Calculated properties

## Ca3Ni2Ga3 (P2_1/m, #11), hafnium at the calcium position (9-fold site), 1 in every 12 substituted
DFT-r2SCAN results
density of states within about 0.4 eV of the Fermi energy: 0.607 states/eV per atom

## TiMoS4 (P-6m2, #187)
rev-vdW-DF2 results
remark: doubtful: the average over energy may be far from the value at the Fermi level itself, and can even change the other way
density of states within about 0.4 eV of the Fermi energy: 0.287 states/eV per atom

## TiTaWAl (F-43m), Nb substituting for Ti, 1 in 8
DFT-HSE06 results
remark: doubtful
density of states within about 0.4 eV of the Fermi energy: 0.553 states/eV per atom

## Sr2Ca2Au (C2/m, #12), barium at the strontium position, 1 in every 12 substituted
DFT-PBEsol results
remark: doubtful: the cells may differ in a second way, such as a distortion that only some of them made, so their differences needn't come from the stated change
density of states within about 0.4 eV of the Fermi energy: 1.069 states/eV per atom

## VB (Pnma, #62), neutral nitrogen interstitial, 32 atoms/cell
DFT-r2SCAN results
density of states within about 0.4 eV of the Fermi energy: 0.331 states/eV per atom

## La5Rh2Au (Fmmm)
HISS results
density of states within about 0.4 eV of the Fermi energy: 0.871 states/eV per atom

## Sc3Si5 (P31m, #157), neutral missing silicon atom (6-fold site), 24 atoms/cell
rMS-RPBEl results
density of states within about 0.4 eV of the Fermi energy: 0.344 states/eV per atom

## IrCo10Ni3 (P3m1, #156), copper at the nickel position (site 1 of 3), 16.7% Cu-doped
DFT-r2SCAN results
density of states within about 0.4 eV of the Fermi energy: 0.809 states/eV per atom
spin polarization near the Fermi level: -63.02 %
total spin magnetic moment of the cell: 41.15 μB
max. atomic spin moment m_s: 2.080 μB

## B20 PtAl (P2_13, #198), vanadium at the aluminum position, 1 in every 32 substituted
DFT-r2SCAN results
density of states within about 0.4 eV of the Fermi energy: 0.179 states/eV per atom

## HfTa2Si2 (P4/mbm, #127)
DFT-r2SCAN results
density of states within about 0.4 eV of the Fermi energy: 0.259 states/eV per atom

## Mg2Sc3Pd3 (P63/mcm), neutral Pd-on-Mg antisite, 32-atom cell
DFT-HSE06 results
density of states within about 0.4 eV of the Fermi energy: 0.610 states/eV per atom

## AlB2-type MgB2, silver at the magnesium position, 1 in every 24 substituted
DFT-HSE06 results
density of states within about 0.4 eV of the Fermi energy: 0.176 states/eV per atom

## GeSi11C2 (Cm), neutral C vacancy (site 1 of 2), 28-atom cell
DFT-r2SCAN results
remark: doubtful: a label or description may not fit the structure that was computed
density of states within about 0.4 eV of the Fermi energy: 0.132 states/eV per atom

## Zr3Cr8Al (P3m1, #156), tungsten at the zirconium position (next to 12 Cr and 4 Zr), 1 in every 9 substituted
DFT-PBEsol results
density of states within about 0.4 eV of the Fermi energy: 0.967 states/eV per atom

## MnPd2Ga (P4/mmm, #123), neutral gallium antisite on the palladium site, 32 atoms/cell
DFT-HSE06 results
density of states within about 0.4 eV of the Fermi energy: 0.328 states/eV per atom
spin polarization near the Fermi level: -9.31 %
total spin magnetic moment of the cell: 36.23 μB
max. atomic spin moment m_s: 4.386 μB

## TiMoSiC3 (P3m1, #156)
r2SCAN+SOC results
density of states within about 0.4 eV of the Fermi energy: 0.230 states/eV per atom

## Pd3S (Cmcm, #63)
DFT-r2SCAN results
density of states within about 0.4 eV of the Fermi energy: 0.495 states/eV per atom

## LaZnGa3 (I4mm)
DFT-r2SCAN results
density of states within about 0.4 eV of the Fermi energy: 0.245 states/eV per atom

## MgPt5Sn (P4/mmm, #123)
DFT-PBEsol results
density of states within about 0.4 eV of the Fermi energy: 0.648 states/eV per atom

## Sc4Hf3ZrN8 (R-3m), P substituting for N (next to 2 Hf, 3 Sc and 1 Zr), 1 in 16
DFT-HSE06 results
density of states within about 0.4 eV of the Fermi energy: 0.196 states/eV per atom

## InBi (Cmce, #64)
DFT (LDA) results
density of states within about 0.4 eV of the Fermi energy: 0.576 states/eV per atom

## Cs2Lu2Bi2S (I4/mmm, #139)
rMS-RPBEl results
density of states within about 0.4 eV of the Fermi energy: 0.267 states/eV per atom

## Cu6ZnGa (P-6m2, #187)
DFT-PBEsol results
density of states within about 0.4 eV of the Fermi energy: 0.296 states/eV per atom

## B2 RuSi
DFT (LDA) results
density of states within about 0.4 eV of the Fermi energy: 0.152 states/eV per atom